BiSSc2(11-20) (R-3m), thickness t = 5.7 Å by r2SCAN+SOC => surface energy 0.91 J m-2
B2Ga2InSb5(11-20) (R3m), thickness t = 4.1 Å by HSE06 (remark: doubtful: it includes the strain energy of another functional's geometry) => surface energy 0.31 J m-2